DFT (r2SCAN) run on O3-NaTiS₂ in R3̄m, rhombohedral, (0001) face, top layer half a layer of Na, then S finished: direction-averaged surface stress (tensile positive) = 0.1 N/m
DFT (r2SCAN) run on lacunar spinel GaV4Se8 in F-43m, (111) surface, ending in V over 3 Se and, on the other side, ending in Ga over Se finished: γ_avg = 0.52 J/m², azimuthally averaged mean surface stress (tensile > 0) = -0.6 N/m